First-principles data

Q: What does PBEsol on HSE06 geometries give for a Pd atom occupying a Hf lattice site in monoclinic HfO2 (charge -3, spin 1/2, about C1 symmetry)?
A: The total hafnium spin population is 0.05 electrons, the total oxygen spin population is 0.28 electrons and the total palladium spin population is 0.67 electrons.